Calculated properties

Sc2Pd5Zn (space group #55) was studied in r²SCAN, where its reflectance at 450 nm equals 61 %, its reflectance at 550 nm equals 60 %, its reflectance at 633 nm equals 57 % and its reflectance at 650 nm equals 56 %.
La2Pd2SiP (space group #187) was studied in r²SCAN, where its perceptual lightness L* equals 67, its color coordinate a* equals 10, its color parameter b* equals 0.00 and its chroma (C*_ab) equals 10.